At the mBEEF level, Be₂ZnCd₂SSe₄ (Cm, #8) (remark: doubtful: it includes the strain energy of another functional's geometry) shows an E_f of -0.7 eV/atom.
According to HSE06, Ca₂Pd₆Si (R3̄m, #166) (remark: doubtful: it includes the strain energy of another functional's geometry) has an E_f of -0.9 eV/atom.
At the LDA level, Zn₅SSe₂Te₂ (I4̄m2, #119) (remark: doubtful: it includes the strain energy of another functional's geometry) shows an E_f of -0.4 eV/atom.
At the r²SCAN level, CoAg (P3m1, #156) shows an E_f of 0.3 eV/atom.
According to PET-MAD-S 1.6+D3(BJ) (machine-learned potential), MgHgZn₂Te₂Se₂ (P1, #1) has an E_f of -0.7 eV/atom.
At the HSE06 level, Co₂NiCu (R3m, #160) (remark: doubtful: it includes the strain energy of another functional's geometry) shows an E_f of 0.0 eV/atom.
At the r²SCAN level, Hf₃VAl₂C₂ (P3m1, #156) shows an E_f of -0.7 eV/atom.
At the PBEsol level, Y₃Ru₂Zn (P4/mmm, #123) shows an E_f of -0.3 eV/atom.
At the PBEsol level, CoNi₅Cu₄ (P4/mmm, #123) shows an E_f of 0.0 eV/atom.
At the TM level, Fe4P2O11 (P-1) (remark: not the ground state; doubtful: it includes the strain energy of another functional's geometry) shows an E_f of -1.7 eV/atom.
According to r2SCAN+D3(BJ), ScZr₅N₆ (C2/m, #12) has an E_f of -2.1 eV/atom.
According to r²SCAN, ZrAgZn2 (Fm-3m) has an E_f of -0.2 eV/atom.
At the SevenNet-0 (machine-learned potential) level, HgZnTe2 (I-42d) shows an E_f of -0.3 eV/atom.
According to r²SCAN, Ti7Mn2 (C2/m) has an E_f of -0.1 eV/atom.
According to PBEsol, Zn₄Ge₄Te₃Se (P3m1, #156) has an E_f of 0.0 eV/atom.
According to LDA, CaPdAgZn (R3m, #160) (remark: doubtful: it includes the strain energy of another functional's geometry) has an E_f of -0.4 eV/atom.